DFT results

1. Nb2TaSi6 (I212121), I212121 order with 67% unlike pairs: LDA electronic DOS in a window of about ±0.4 eV centered on the Fermi energy 0.317 states/eV per atom
2. Ba2ZnSbBi (Cmc21): PET-OMat-S (machine-learned potential) lowest zone-centre optic mode frequency (negative when imaginary) 38.74 cm-1
3. NpLi3S4 (Fmmm): SevenNet-l3i5 (machine-learned potential) incompressibility 44 GPa
4. CrTaF6 (P4/mmm), P4/mmm order with 67% unlike pairs: PBEsol V/N 16.7 A^3/atom
5. TiFe3Al2 (P4/mmm): AM05 (remark: doubtful: it includes the strain energy of another functional's geometry) ΔHf -0.40 eV per atom
6. Si (C2/m), +3.6% biaxial strain in the (010) plane, other dimensions held: LDA (remark: without LO-TO splitting) top zone-centre optical mode 500 cm-1; vs experiment: unstrained Si (diamond, Fd-3m): highest zone-centre phonon 519.5 cm⁻¹ (Raman)
7. Ni2UB2C (I4/mmm), +2.25% uniaxial strain along [110]: PBEsol a 3.482 angstrom, lattice constant c 10.36 angstrom, calculated density 10.29 g/cm3, mean nearest-neighbour distance 1.842 angstrom, distance from nickel to the closest atom in its first coordination shell 2.051 angstrom, maximum first-shell Ni–neighbour separation r_max 2.051 angstrom
8. Rb6H4ClF (C2/m): optB88-vdW conduction-band effective mass 0.50 m_0